| compound | space group | case | theory | remark | net spin moment of the cell [μB] | largest spin moment on one atom [μB] |
|---|---|---|---|---|---|---|
| ScGa2N3 | P3m1 | neutral Li interstitial, 48-atom cell | LDA | doubtful: the moment doesn't fit the electron count, so bands are partly filled on this k-mesh | 0.875 | 0.063 |